Simulation summary

Hf₄CoAg (space group P4/mmm, no. 123) was studied in PBEsol+SOC, where its magnetic moment equals 0.1 μB/atom.
Within SCAN+rVV10, VCo2Al (space group Fm-3m) is found to have a magnetic moment of 0.5 μB/atom. When it is measured, the saturation moment per atom is 0.46 μB (L2_1).
FeGa (space group Cmcm) was studied in HSE12 (remark: not the ground state), where its magnetic moment equals 1.4 μB/atom.
Fr₂MoOI₅ (space group I4mm, no. 107) (-4.5% uniaxial strain along [110], other dimensions held) was studied in PBEsol (remark: not the ground state), where its magnetic moment equals 0.1 μB/atom.
Co₅Al₄Si (space group P4/mmm, no. 123) was studied in r2SCAN, where its magnetic moment equals 0.2 μB/atom.
VClBr3 (space group Pmn21) (at 3 GPa) was studied in rVV10, where its magnetic moment equals 0.2 μB/atom.
SrRuTeO6 (space group P312) was studied in vdW-DF2, where its magnetic moment equals 0.2 μB/atom.
Within MS-PBEl, L12 FePd₃ (at 7.5 GPa) is found to have a magnetic moment of 1.1 μB/atom. When FePd3 (Cu3Au type, Pm-3m) at ambient pressure is measured, the saturation moment per atom is 1.1 μB (polycrystal, atomically ordered, extrapolated to 0 K, magnetisation).
Within PBEsol+SOC, Gd₆As₂PSb₃ (space group C2/m, no. 12) is found to have a magnetic moment of 3.5 μB/atom.
Within WC, NbMn₄In (space group F4̄3m, no. 216) is found to have a magnetic moment of 1.4 μB/atom.
Within HISS, CsErTe2 (space group R-3m) (remark: not the ground state) is found to have a magnetic moment of 0.8 μB/atom.
Co₂RhAl (space group P4/mmm, no. 123) was studied in LDA, where its magnetic moment equals 0.7 μB/atom.
FeCuN (space group P4/nmm, no. 129) (at 8 GPa) was studied in TPSS, where its magnetic moment equals 0.8 μB/atom.
Within PBEsol+SOC, Cu₂Co (space group P3̄m1, no. 164) is found to have a magnetic moment of 0.5 μB/atom.
Within PBEsol+U, CrGaNbVO₈ (space group Cm, no. 8) is found to have a magnetic moment of 0.2 μB/atom.
Ti₂Au₄Ni₂B (space group I4/mmm, no. 139) was studied in PBEsol, where its magnetic moment equals 0.2 μB/atom.